DFT results

tetragonal Ru4Ir4Co [I4/mmm]; DFT (PBEsol); atomic volume: 13.3 Å³/atom
monoclinic In5AlNP5 [Cm], neutral In-site vacancy (VIn) (site 1 of 5), 24-atom cell; r2SCANh (remark: doubtful: the moment doesn't fit the electron count, so bands are partly filled on this k-mesh); calculated largest Eg near the Fermi energy: 0.581 eV; calculated energy gap between occupied and unoccupied states: 0.000 eV; M_tot per cell: 2 Bohr magnetons; largest atomic spin magnetic moment: 0.594 Bohr magnetons
monoclinic LuHOSe [P21/m], (0 1 0) facet, 7.8 Å film; WC; valence band maximum below the vacuum level: 5.01 eV
monoclinic LiLaC2O6 [C2/c]; hybrid DFT (HSE06); length of lattice vector a: 10.17 angstrom; b: 7.873 angstrom; c lattice constant: 6.922 angstrom
Hf2Ni2Ga, (101) film, about 12 Å thick (on the ordered crystal's own axes), with Fe for the outermost Ni; DFT (r2SCAN); DOS near EF (about ±0.2 eV): 0.648 states/eV per atom; spin polarization ratio near the Fermi energy: 0.46 %; largest atomic spin magnetic moment: 2.973 Bohr magnetons
CrCo5, (100) film, about 7 Å thick ({110} on the underlying cubic axes), with Mn for the outermost Co; DFT (r2SCAN) (remark: doubtful); DOS near EF (about ±0.2 eV): 0.721 states/eV per atom; spin polarization ratio near the Fermi energy: -40.11 %; largest atomic spin magnetic moment: 3.775 Bohr magnetons
orthorhombic osmium disilicide [Cmce], (1 1 0) facet, 9.5 Å film; optB86b-vdW (remark: doubtful: it includes the strain energy of another functional's geometry); surface energy per unit area: 1.81 J/m²
monoclinic Al2B5N7 [Cm], Sn at the Al position (SnAl), 1 in 6; hybrid DFT (HSE06) (remark: doubtful: the cells may differ in a second way, such as a distortion that only some of them made, so their differences needn't come from the stated change); calculated largest Eg near the Fermi energy: 2.233 eV; calculated energy gap between occupied and unoccupied states: 0.000 eV
tetragonal ScNbGe [P4/nmm], (0 0 1) facet, 7.4 Å film; PET-OMAD-S (machine-learned potential); surface energy per unit area: 0.99 J/m²
rhombohedral BeZn4S5 [R3m], (11-20) facet, 3.7 Å film; GAM; valence band maximum below the vacuum level: 6.39 eV
tetragonal HfMn4P2 [P42/mnm], (0 0 1) facet, 9.0 Å film; PET-OMat-S (machine-learned potential); surface energy per unit area: 2.47 J/m²
monoclinic WMoSe2Te2 [Cm]; evGW0@PBEsol; calculated direct band gap: 1.321 eV
orthorhombic Au7AgIn6Sn2 [Pmm2], neutral Au-site vacancy (VAu) (site 2 of 5), 32-atom cell, from the pure elements; PET-OMat-S (machine-learned potential); energy of formation: 0.78 eV
tetragonal WCoGe2Si2 [P4/mmm], Ga at the Si position (GaSi), 12.5% Ga; DFT (r2SCAN); length of lattice vector a: 3.251 angstrom; c lattice constant: 7.672 angstrom; average bond length at the dopant site (10 nearest neighbors): 2.659 angstrom; atomic volume change ΔΩ/Ω0: 0.565 %
orthorhombic Sr2Ir2CuSi3 [Amm2]; DFT (PBEsol); incompressibility: 113 GPa
rhombohedral Rh3Al4 [R-3m], (0001) facet, 13.4 Å film; DFT (PBEsol); work function Φ: 4.45 eV